Computed values

Task: estimate the HSE06+D3(BJ) result for trigonal Cr2TaS6 (P-31m) (remark: doubtful: it includes the strain energy of another functional's geometry).
Answer: formation enthalpy -1.00 eV/atom

Task: estimate the LDA+SOC result for cubic Ti3Se (Pm-3n) (remark: doubtful: it includes the strain energy of another functional's geometry).
Answer: formation enthalpy -0.49 eV/atom

Task: estimate the PBEsol result for triclinic ordered Al0.3In0.1Ga0.6P (P1).
Answer: formation enthalpy -0.43 eV/atom

Task: estimate the PBEsol result for hexagonal Sn2Ga3FeSc3 (P-62m).
Answer: formation enthalpy -0.55 eV/atom